compound, symmetry, theory, net spin moment [μ_B/atom]
orthorhombic KMnN2, Pnma, r²SCAN, 0.0
trigonal CuScZr2S6, P-31m, r²SCAN, 0.0